First-principles data

Compound & System & Theory & Remark & Result \\
\hline
a-SiO2 with an OH site density of 4.1 sites/nm² & reaction Si(OH)(OtBu)3 → C12H27O4Si* + H* (by O-H scission, and then H2O leaves to the gas; Si(OH)(OtBu)3 = tris(tert-butoxy)(hydroxy)silane) at a full inhibitor layer of (dimethylamino)trimethylsilane (bound by SiMe3(NMe2) + H* → SiC3H9* + C2H7N; 2.8 per nm²), 1.45 nm² surface unit cell & optB88-vdW//r²SCAN+rVV10 & not checked against measurements; one patch of a glass that a learned potential made; the slab has a lower form & reaction energy to the adsorbed products, relative to the separated reactants 1.76 eV; reaction energy to the fully separated products, referenced to the separated reactants 1.89 eV \\
a-HfO2 with an OH site density of 6.7 sites/nm² & reaction [C2H2N3]* + HfCp(NMe2)3 → NMe2* + [C2H2N3]Hf(C5H5)(NMe2)2* (HfCp(NMe2)3 = (cyclopentadienyl)tris(dimethylamido)hafnium) at a full inhibitor layer of 1,2,4-triazole (bound by triazole + OH* → C2H2N3* + H2O; 4.2 per nm²), less one molecule per cell,, 1.19 nm² surface unit cell & r²SCAN+rVV10 & not checked against measurements; one patch of a glass that a learned potential made & reaction energy to the adsorbed products, relative to the separated reactants -0.76 eV \\
bare TiN(100) & reaction C2F3O2* → CF3* + CO2 at a full inhibitor layer of CF3COOH (bound by CF3COOH → C2O2F3* + ½ H2; 5.6 per nm²), 1.78 nm² cell & optB88-vdW//r²SCAN+rVV10 & r2SCAN+rVV10 missed its lab check on layers' densities and losses & energy change of reaction, with the products still adsorbed 1.83 eV; E_rxn, separated final state 2.24 eV; energy required to desorb the gaseous product 0.41 eV \\
bare Cu(111) & reaction Ru(PhEt)(Et-chd) → Ru(PhEt)* + Et-chd* (Ru(PhEt)(Et-chd) = (1-ethyl-1,4-cyclohexadiene)(ethylbenzene)ruthenium) at a full inhibitor layer of acetylacetone (enol) (bound by Hacac → C5H7O2* + ½ H2; 2.7 per nm²), less one molecule per cell,, 1.48 nm² cell & r²SCAN+rVV10 & not checked against measurements; a spectator ligand has slipped on or left its metal; the inhibitors move aside, over an unknown barrier & reaction energy to the adsorbed products, relative to the separated reactants 0.07 eV \\
clean (110) surface of tungsten & reaction HfCl4 → HfCl3* + Cl* at a full inhibitor layer of acetone (bound by acetone → C3H5O* + ½ H2; 4.7 per nm²), less one molecule per cell,, 1.48 nm² surface unit cell & rev-vdW-DF2//r²SCAN+rVV10 & not checked against measurements & reaction energy to the adsorbed products, relative to the separated reactants -0.58 eV \\